{"compound": "amorphous oxide with a metal composition of In:Ga:Zn = 1:2:1", "system": "O atom (bonded to 2 In and 1 Ga; to 1 In, 1 Ga and 1 Zn without the defect; 2.47 Å from the defect) at interstitial H (charge -1; as a hydroxyl; nearest metals In at 2.6 Å, Ga at 2.6 Å, In at 2.6 Å, Ga at 2.9 Å and Ga at 3.3 Å)", "method": "r2SCAN meta-GGA", "remark": "such values missed their lab check; a learned potential made the glass; metals trap two of the electrons, and in HSE06 such forms are almost never as stable as charge +1; includes a lasting rearrangement of the glass", "¹⁷O QCC (C_Q) [MHz]": -3.43, "η (EFG)": 0.82}
{"compound": "amorphous In-Ga-Zn oxide (In:Ga:Zn = 1:1:2)", "system": "O atom (bonded to 2 In and 2 Zn; 3.96 Å from the defect) at interstitial H (charge +1; as a hydroxyl; nearest metals Zn at 2.2 Å, Zn at 2.4 Å, Zn at 2.5 Å, Ga at 2.5 Å and In at 2.7 Å)", "method": "r2SCAN meta-GGA", "remark": "such values missed their lab check; a learned potential made the glass", "¹⁷O QCC (C_Q) [MHz]": -2.78, "η (EFG)": 0.50}
{"compound": "a-InGaZnO4", "system": "O atom (bonded to 1 In, 1 Ga and 1 Zn; 3.51 Å from the defect) at an O vacancy (charge 0; the missing O was bonded to 1 In and 3 Zn; nearest metals In at 1.5 Å, Zn at 2.0 Å, Zn at 2.1 Å, Zn at 2.2 Å and Ga at 3.9 Å)", "method": "LAK on r2SCAN geometries", "remark": "such values missed their lab check; a learned potential made the glass", "¹⁷O QCC (C_Q) [MHz]": 5.64}
{"compound": "a-Ga2O3", "system": "O atom (bonded to 4 Ga; 2.96 Å from the defect) at an O vacancy holding one H (charge -1; as H on metal; the missing O was bonded to 3 Ga; nearest metals Ga at 1.7 Å, Ga at 1.9 Å, Ga at 2.2 Å, Ga at 2.7 Å and Ga at 3.2 Å)", "method": "LAK on r2SCAN geometries", "remark": "such values missed their lab check; a learned potential made the glass; metals trap two of the electrons, and in HSE06 such forms are almost never as stable as charge +1; the sign means little, as η is near 1", "¹⁷O QCC (C_Q) [MHz]": -2.13}
{"compound": "non-crystalline In-Zn oxide of metal composition In:Zn = 1:2", "system": "O atom (bonded to 1 In and 3 Zn; 3.42 Å from the defect) at an O vacancy holding two H (charge 0; as two H on metals; the missing O was bonded to 4 In; nearest metals In at 2.3 Å, In at 2.6 Å, In at 2.6 Å, In at 2.8 Å and Zn at 3.0 Å)", "method": "HSE06 on r2SCAN geometries", "remark": "such values missed their lab check; a learned potential made the glass", "¹⁷O QCC (C_Q) [MHz]": 1.77}
{"compound": "amorphous In-Ga oxide (In:Ga = 1:5)", "system": "O atom (bonded to 3 Ga; 2.83 Å from the defect) at an O vacancy holding two H (charge +2; as one H on metal and a hydroxyl; the missing O was bonded to 3 Ga; nearest metals Ga at 2.0 Å, Ga at 2.2 Å, Ga at 2.6 Å, Ga at 3.2 Å and Ga at 3.4 Å)", "method": "HSE06 on r2SCAN geometries", "remark": "such values missed their lab check; a learned potential made the glass", "¹⁷O QCC (C_Q) [MHz]": 5.67}
{"compound": "amorphous In-Ga-Zn oxide (In:Ga:Zn = 1:3:6)", "system": "O atom (bonded to 1 Ga and 3 Zn; 3.00 Å from the defect) at interstitial H (charge -1; as H on metal; nearest metals Ga at 1.6 Å, Zn at 1.9 Å, Zn at 2.6 Å, Ga at 2.7 Å and Ga at 3.1 Å)", "method": "HSE06 on r2SCAN geometries", "remark": "such values missed their lab check; a learned potential made the glass; usually not the lowest form at this charge", "¹⁷O QCC (C_Q) [MHz]": 2.63}
{"compound": "non-crystalline In-Ga oxide of metal composition In:Ga = 1:1", "system": "O atom (bonded to 2 In and 1 Ga at 1.93 to 2.21 Å), quenched structure 4, no defects", "method": "LAK on r2SCAN geometries", "remark": "such values missed their lab check; a learned potential made the glass", "¹⁷O QCC (C_Q) [MHz]": 5.79}